Formula	Symmetry	System	Functional	Remark	Result
CsCd(NO2)3	R3	holes	HSE06 + spin-orbit coupling	-	Seebeck coefficient at 900 K (doping 1e+18 per cm³) 796 μV/K; Seebeck coefficient at 900 K (doping 1e+19 per cm³) 598 μV/K; Seebeck coefficient at 900 K (doping 1e+20 per cm³) 400 μV/K; Seebeck coefficient at 900 K (doping 1e+21 per cm³) 200 μV/K
monoclinic MgAlO(PO4)	P2_1/c	conduction electrons	HSE06 + spin-orbit coupling	-	Seebeck coefficient at 900 K (doping 1e+18 per cm³) -546 μV/K; Seebeck coefficient at 900 K (doping 1e+19 per cm³) -349 μV/K; Seebeck coefficient at 900 K (doping 1e+20 per cm³) -165 μV/K
hexagonal Ir6Sn5B2	P-62m	hole transport	r2SCAN + spin-orbit coupling	The undoped crystal's own electrons and holes change the coefficient by 10 μV/K or more up to 10²¹ per cm³ at 300 K, up to 10²¹ at 600 K and up to 10²¹ at 900 K, and the second set's often at heavier doping and lower temperature too. Those values, of which some even have their sign reversed, hang on the overlap, and on giving electrons and holes the same relaxation time. r2SCAN can close a real gap. HSE06 gives these bands no gap	Seebeck coefficient at 900 K (doping 1e+18 per cm³) 6 μV/K; Seebeck coefficient at 900 K (doping 1e+19 per cm³) 6 μV/K; Seebeck coefficient at 900 K (doping 1e+20 per cm³) 6 μV/K; Seebeck coefficient at 900 K (doping 1e+21 per cm³) 12 μV/K
laitakarite (Bi4Se3)	R-3m	holes	HSE06 + spin-orbit coupling	-	Seebeck coefficient at 900 K (doping 1e+18 per cm³) -73 μV/K; Seebeck coefficient at 900 K (doping 1e+19 per cm³) -72 μV/K; Seebeck coefficient at 900 K (doping 1e+20 per cm³) -52 μV/K; Seebeck coefficient at 900 K (doping 1e+21 per cm³) 41 μV/K